Simulation summary

crystal; space group; method; result
(NH4)2PbBiTe2F3; R3m, No. 160; HSE06 with spin-orbit coupling; "direct–fundamental bandgap difference ΔE_g in HSE06 with SOC 0.09 eV; valley splitting energy at the top of the valence band with the HSE06 hybrid functional 0.000 meV; Rashba contribution to the spin texture at the conduction band edge (HSE06) 100 %"
Pb3BiAuSeS4; Cm, No. 8; HSE06 with spin-orbit coupling; direct–fundamental bandgap difference ΔE_g in HSE06 with SOC 0.06 eV
CuHgGaTe3; Cm; HSE06 with spin-orbit coupling; direct–fundamental bandgap difference ΔE_g in HSE06 with SOC 0.00 eV
Bi2SiO5; Cmc21; HSE06 with spin-orbit coupling; direct–fundamental bandgap difference ΔE_g in HSE06 with SOC 0.06 eV
LiTiPtGa; F-43m, No. 216; HSE06 with spin-orbit coupling; direct–fundamental bandgap difference ΔE_g in HSE06 with SOC 0.39 eV
BiZn(OH)Te2·5H2O; Cm, No. 8; HSE06 with spin-orbit coupling; "direct–fundamental bandgap difference ΔE_g in HSE06 with SOC 0.29 eV; valley splitting energy at the top of the valence band with the HSE06 hybrid functional 129 meV; Rashba contribution to the spin texture at the conduction band edge (HSE06) 12 %"
K2Na2Ca2Hg2BiSbAs2; Pmn2_1, No. 31; HSE06 with spin-orbit coupling; direct–fundamental bandgap difference ΔE_g in HSE06 with SOC 0.00 eV
Bi2PTe3IBr2; Cm, No. 8; HSE06 with spin-orbit coupling; direct–fundamental bandgap difference ΔE_g in HSE06 with SOC 0.01 eV
SrWON2; Cc, No. 9; HSE06 with spin-orbit coupling; direct–fundamental bandgap difference ΔE_g in HSE06 with SOC 0.08 eV
Ag2Bi2WO7; Cc, No. 9; HSE06 with spin-orbit coupling; direct–fundamental bandgap difference ΔE_g in HSE06 with SOC 0.26 eV
rhombohedral GeTe; -; HSE06 with spin-orbit coupling; "direct–fundamental bandgap difference ΔE_g in HSE06 with SOC 0.30 eV; valley splitting energy at the top of the valence band with the HSE06 hybrid functional 190 meV; Rashba contribution to the spin texture at the conduction band edge (HSE06) 79 %"
La3Sb5Te12; R3m, No. 160; HSE06 with spin-orbit coupling; direct–fundamental bandgap difference ΔE_g in HSE06 with SOC 0.00 eV
CaHfO3; R3c; HSE06 with spin-orbit coupling; "direct–fundamental bandgap difference ΔE_g in HSE06 with SOC 0.02 eV; valley splitting energy at the top of the valence band with the HSE06 hybrid functional 0.000 meV"